crystal	space group	theory	result
TiV2O4	Fd-3m	r²SCAN+rVV10	bulk modulus K 193 GPa
Ag2CdSiSeS3	Pc	HSE06 with spin-orbit coupling	calculated energy gap 2.38 eV
Tb3ThN4	Cmmm	r²SCAN, with independent particles	film extinction coefficient at 365 nm 0.82; film refractive index at 365 nm 2.53
stannite-type Cu2ZnSiTe4	-	ensemble Monte Carlo (on r²SCAN's valleys corrected by HSE06)	percentage fall in electron velocity from its maximum on doubling the field 18 %; peak electron drift velocity 0.84 10⁷ cm/s; field strength at which the electron drift velocity rises to 90% of its maximum 11 kV/cm; electron mobility parallel to the electric field (Monte Carlo) 1000 cm² V⁻¹ s⁻¹; ensemble-averaged electron energy at a field strength of 20 kV/cm 0.157 eV; average electron velocity over the first 50 nm at 20 kV/cm 0.98 10⁷ cm/s